Within AMSET without the carriers' screening of phonons (r2SCAN's bands fitted to HSE06's, with spin-orbit coupling), half-Heusler ZrCoBi (temperature: 900, bands: hse06, carriers: holes, doping: 19) is found to have a mobility of holes at 900 K by AMSET of 16 cm²/(V s), a mobility of holes at 900 K by AMSET along the second-best axis of 16 cm²/(V s), a share of polar phonons in the pure crystal's scattering of holes at 900 K of 90 %, a rate at which polar phonons scatter holes in the pure crystal at 900 K of 97.6 per ps, a mobility with 10¹⁹ holes per cm³ at 900 K by AMSET of 15 cm²/(V s) and a conductivity with 10¹⁹ holes per cm³ at 900 K by AMSET of 25 S/cm.

CuHgZnGaTe4 (I-4) (temperature: 900, bands: hse06, carriers: holes, doping: 19) was studied in AMSET without the carriers' screening of phonons (r2SCAN's bands fitted to HSE06's, with spin-orbit coupling), where its mobility of holes at 900 K by AMSET equals 28 cm²/(V s), its mobility of holes at 900 K by AMSET along the second-best axis equals 26 cm²/(V s), its share of polar phonons in the pure crystal's scattering of holes at 900 K equals 92 %, its rate at which polar phonons scatter holes in the pure crystal at 900 K equals 111.7 per ps, its mobility with 10¹⁹ holes per cm³ at 900 K by AMSET equals 25 cm²/(V s) and its conductivity with 10¹⁹ holes per cm³ at 900 K by AMSET equals 40 S/cm.

Within AMSET without the carriers' screening of phonons (r2SCAN's bands fitted to HSE06's, with spin-orbit coupling), cubic ThCoSb (F4̄3m) (temperature: 900, bands: hse06, carriers: holes, doping: 19) is found to have a mobility of holes at 900 K by AMSET of 10 cm²/(V s), a mobility of holes at 900 K by AMSET along the second-best axis of 10 cm²/(V s), a share of polar phonons in the pure crystal's scattering of holes at 900 K of 94 %, a rate at which polar phonons scatter holes in the pure crystal at 900 K of 145.6 per ps, a mobility with 10¹⁹ holes per cm³ at 900 K by AMSET of 10 cm²/(V s) and a conductivity with 10¹⁹ holes per cm³ at 900 K by AMSET of 16 S/cm.

CuAu3Ga2Al2Te8 (P2) was studied in AMSET without the carriers' screening of phonons (r2SCAN's bands fitted to HSE06's, with spin-orbit coupling), where its mobility of holes at 900 K by AMSET equals 32 cm²/(V s), its peak power factor with holes at 900 K by AMSET equals 18.3 μW/(cm K²), its Seebeck coefficient with 10¹⁹ holes per cm³ at 900 K by AMSET equals 402 μV/K, its peak figure of merit with holes at 900 K for an assumed lattice equals 1.04, its mobility of holes at 900 K by AMSET along the second-best axis equals 31 cm²/(V s) and its rate at which polar phonons scatter holes in the pure crystal at 900 K equals 91.5 per ps.

Within AMSET without the carriers' screening of phonons (r2SCAN's bands fitted to HSE06's, with spin-orbit coupling), stannite Cu₂ZnGeS₄ (I4̄2m) is found to have a mobility of holes at 900 K by AMSET of 11 cm²/(V s), a peak power factor with holes at 900 K by AMSET of 27.3 μW/(cm K²), a Seebeck coefficient with 10¹⁹ holes per cm³ at 900 K by AMSET of 532 μV/K, a peak figure of merit with holes at 900 K for an assumed lattice of 1.18, a mobility of holes at 900 K by AMSET along the second-best axis of 11 cm²/(V s) and a rate at which polar phonons scatter holes in the pure crystal at 900 K of 152.8 per ps.

orthorhombic FeAsP (Pmn2₁) (temperature: 900, bands: hse06, carriers: holes, doping: 19) was studied in AMSET without the carriers' screening of phonons (r2SCAN's bands fitted to HSE06's, with spin-orbit coupling), where its mobility of holes at 900 K by AMSET equals 24 cm²/(V s), its mobility of holes at 900 K by AMSET along the second-best axis equals 17 cm²/(V s), its share of polar phonons in the pure crystal's scattering of holes at 900 K equals 94 %, its rate at which polar phonons scatter holes in the pure crystal at 900 K equals 80.7 per ps, its mobility with 10¹⁹ holes per cm³ at 900 K by AMSET equals 22 cm²/(V s) and its conductivity with 10¹⁹ holes per cm³ at 900 K by AMSET equals 36 S/cm.

rhombohedral Bi₃SbS₆ (R3̄m) (temperature: 900, bands: hse06, carriers: holes, doping: 19) was studied in AMSET without the carriers' screening of phonons (r2SCAN's bands fitted to HSE06's, with spin-orbit coupling), where its mobility of holes at 900 K by AMSET equals 1 cm²/(V s), its mobility of holes at 900 K by AMSET along the second-best axis equals 1 cm²/(V s), its share of polar phonons in the pure crystal's scattering of holes at 900 K equals 97 %, its rate at which polar phonons scatter holes in the pure crystal at 900 K equals 560.6 per ps, its mobility with 10¹⁹ holes per cm³ at 900 K by AMSET equals 1 cm²/(V s) and its conductivity with 10¹⁹ holes per cm³ at 900 K by AMSET equals 10 S/cm.

monoclinic Ga₃PTe₃ (Cc) (temperature: 900, bands: hse06, carriers: holes, doping: 19) was studied in AMSET without the carriers' screening of phonons (r2SCAN's bands fitted to HSE06's, with spin-orbit coupling), where its mobility of holes at 900 K by AMSET equals 24 cm²/(V s), its mobility of holes at 900 K by AMSET along the second-best axis equals 10 cm²/(V s), its share of polar phonons in the pure crystal's scattering of holes at 900 K equals 86 %, its rate at which polar phonons scatter holes in the pure crystal at 900 K equals 109.6 per ps, its mobility with 10¹⁹ holes per cm³ at 900 K by AMSET equals 20 cm²/(V s) and its conductivity with 10¹⁹ holes per cm³ at 900 K by AMSET equals 32 S/cm.